1. Lu-Zr-Co compound Lu₅Zr₃Co₁₆ (No. 215): r2SCAN, at 300 K with vibrations equilibrium volume at room temperature (r2SCAN + phonons) 14.48 Å3/atom
2. Se₂TeZr (No. 2): r2SCAN+rVV10 calculated band gap 0.50 eV
3. Ac₂CuSbSe₅ (No. 62): r2SCAN+rVV10 (remark: without LO-TO splitting) highest Γ-point phonon frequency 231 cm^-1
4. LiN₂P (No. 122), temperature: 300: HSE06 lattice thermal conductivity (LTC) along the highest-LTC direction, HSE06-BTE, 300 K 48.53 W/(m K), HSE06-BTE average κ_lat at room temperature with no isotope scattering 46.01 W/(m K), fractional four-phonon scattering rate Γ_4/Γ_tot of heat-carrying phonons at room temperature from the HSE06 Boltzmann transport equation (BTE) 4.2 %, thermal-conductivity-weighted median phonon mean free path at room temperature from HSE06 BTE calculations 66.9 nm, a-axis lattice thermal conductivity at room temperature (BTE, HSE06) 41.79 W/(m K), bb component of the lattice thermal conductivity tensor at room temperature (BTE with HSE06 force constants) 41.79 W/(m K)
5. MoRuGe (molybdenum ruthenium germanide) (No. 216), (110) face: r2SCAN+rVV10 surface energy per unit area 2.72 J m⁻²
6. cubic perovskite O₃SiSr(210): r2SCAN surface energy per unit area 0.59 J m⁻²
7. Li₂CrF₄ (lithium chromium fluoride) (No. 12): r2SCAN+U calculated E_g (direct) 3.15 eV
8. B₆GaO₁₈ScSr₆ (No. 148): r2SCAN magnetic moment per atom 0.00 μB/atom